compound, case, functional, remark, transition-state energy relative to the isolated neutral dangling bond and gas-phase H2O [eV], relative energy of the final state (zero: separated neutral dangling bond and H2O gas molecule) [eV]
Si DB backed by three Si atoms near the Si(001)/Si2N2O interface, "1.0 Å into the Si from interface 2, total charge 0, reaction: Si• + H2O → Si-OH + H", r2SCAN+rVV10, "one path at one site in one model; the bonds that change differ from those named; the released atom ends up bonded, not free; not checked against measurements", 0.90, -0.32